Simulation summary

When a free-standing 2D crystal of CuInP₂Se₆ (copper indium selenophosphate) (uniaxially strained by -1% along a shortest lattice vector) is calculated with DFT-PBEsol, the E_vac − E_CBM is 4.4 eV.